{"formula": "wurtzite MgS", "sg": "P63mc", "xc": "DFT (r2SCAN)", "shear elastic modulus [GPa]": 21, "Young's modulus of elasticity [GPa]": 56}
{"formula": "LiNbO3-type MgTiO3", "sg": "R3c", "xc": "DFT (r2SCAN)", "shear elastic modulus [GPa]": 90, "Young's modulus of elasticity [GPa]": 230}